Computed values

We ran HSE06 on Sc on Al's site next to a vacancy of N in wurtzite AlN (space group P63mc) (charge 0, spin 1/2, about Cs symmetry, nucleus: Al with 3 N at 1.89 to 1.92 Å, 2.99 Å from the atom with the most spin, mean of 2 alike) (remark: the isotropic part lacks core polarization) and found that its ²⁷Al Fermi contact coupling A_iso is 195 MHz and its axial part b of the aluminum-27 hyperfine interaction (A∥ = A_iso + 2b) is 15.0 MHz. When Re on Al's site in alpha-Al2O3 (space group R-3c) (charge -1, spin 1/2, about C1 symmetry, nucleus: Al with 6 O at 1.85 to 2.00 Å, 3.55 Å from the atom with the most spin) is calculated with DD-PBE0 on HSE06 geometries (remark: the isotropic part lacks core polarization), the ²⁷Al Fermi contact coupling A_iso is 17.1 MHz and the axial part b of the aluminum-27 hyperfine interaction (A∥ = A_iso + 2b) is 1.26 MHz. When a pair made of F substituting for O and Al substituting for Si in zircon-type ZrSiO4 (charge -1, spin 1/2, about Cs symmetry, nucleus: Al with 3 O at 1.70 to 1.71 Å and 1 F at 1.74 Å, part of the defect, 3.86 Å from the atom with the most spin) is calculated with r²SCAN on HSE06 geometries (remark: the isotropic part lacks core polarization), the ²⁷Al Fermi contact coupling A_iso is 0.01 MHz and the axial part b of the aluminum-27 hyperfine interaction (A∥ = A_iso + 2b) is 0.23 MHz.